DFT results

According to LAK on r²SCAN geometries, an O atom (bonded to 4 In; to 3 In without the defect; 2.78 Å from the defect) at an O vacancy holding two H (charge 0; as two H on metals; the missing O was bonded to 1 In, 1 Ga and 2 Zn; nearest metals Ga at 1.8 Å, Zn at 2.0 Å, In at 2.2 Å, Zn at 2.3 Å and In at 3.6 Å) in amorphous InGaZnO4 (cooled at 270 K/ps) (remark: such values missed their lab check; a learned potential made the glass) has a ¹⁷O NMR quadrupolar coupling parameter C_Q of 2.90 MHz.